Calculated properties

- MnIr₈ in I4/mmm, tetragonal, neutral V_Ir center (next to 11 Ir and 1 Mn), 27-atom cell: r2SCAN electronic DOS in a window of about ±0.4 eV centered on the Fermi energy 0.911 states/eV per atom, spin polarisation in the vicinity of the Fermi level 1.92 %, largest local magnetic moment (spin contribution) 3.369 μB
- Li₅NbO₅ in C2/c, monoclinic, neutral V_Li center (site 1 of 3), 44-atom cell, from the pure elements: PBEsol formation energy 4.56 eV
- BaAu₅ in P6/mmm, hexagonal: r2SCAN heat of formation -0.37 eV per atom
- LaRhPdIn₂ in P4/nmm, tetragonal: HSE06 computed E_gap 0.00 eV